DFT results

According to DFT (PBEsol), the band of the umbrella of CH3 bonded to C (2 modes per cell) at the reacting site after the step O-HfCl3* + iPrOH → O-HfCl2(OiPr)* + HCl (earlier: HfCl4 binds at O-H and loses Cl as HCl) on α-cristobalite SiO2(101) with a single-silanol density of 4.9 nm⁻² (cell covering 1.6 square nanometres) (remark: not checked against measurements; another conformer than in r2SCAN+rVV10; the product may have lower forms) has an infrared intensity (per cell, field normal to the surface) of 5.4 km/mol.